Simulation summary

According to PBE+D3(BJ), InTe (#12) has a shear modulus (VRH average) of 16.27 GPa, a Hill-averaged Young's modulus of 41.36 GPa, a relative total energy (P-6m2 phase taken as zero) of -2.90 meV per atom and a Poisson's ratio (Voigt–Reuss–Hill average) of 0.271.

At the GFN1-xTB (tight binding) level, Ga4PAs3 (Pm) (at 1.5 GPa) shows an average volume per atom of 23.0 Å^3/atom.

At the r2SCAN level, CdFe2F8 (#97) shows a largest local spin magnetic moment μ_spin of 4.270 μ_B.

At the PBEsol level, Ni2TiO4 (Fd-3m) (at 10 GPa) shows an average volume per atom of 9.6 Å^3/atom.

According to LDA, L12 YAl3 has a C44 of 69.98 GPa, a Poisson's ratio (Voigt–Reuss–Hill average) of 0.176, a speed of sound (longitudinal, polycrystalline) of 6.750 km/s, a vt (polycrystal) of 4.231 km/s and a Debye temperature from elastic constants of 527.3 K.

According to r2SCAN, CsCl-type YZn (biaxial ε∥ = +2%, (111) plane) has a calculated band gap of 0.00 eV. When unstrained YZn (Pm-3m) is measured, the band gap is 0 eV (a metal, no gap).

At the r2SCAN level, delafossite AgTaN2 (#166) shows a calculated min. direct gap of 1.477 eV.

At the PBE+U level, MgHgCrF6 (P42nm) shows a net magnetic moment μ of 0.44 Bohr magnetons per atom.

According to PBE, InCu2Sb (#187) has a lattice parameter a of 4.192 Å, a c-axis lattice parameter of 5.096 Å, a mass per unit volume of 7.784 g/cm^3 and a mean nearest-neighbour distance of 2.629 Å.

At the PBE+D3(BJ) level, Hf2ZrNbS8 (#164) (biaxial ε∥ = -1%, (0001) plane) shows a lattice parameter a of 3.505 Å, a c-axis lattice parameter of 23.00 Å, a mass per unit volume of 5.411 g/cm^3, a mean nearest-neighbour distance of 2.517 Å, a minimum first-shell distance around Zr of 2.532 Å and a longest Zr–neighbour distance in the first coordination sphere of 2.532 Å.

At the PBEsol level, an atomically thin sheet of BiSbS3 (at the lattice parameters of BiSbSe3) shows an ionization energy of 6.31 eV.

At the PBE0@PBE level, RbO4Cl (F-43m) (-1.2% biaxial strain in the (001) plane) shows a calculated min. direct gap of 7.822 eV.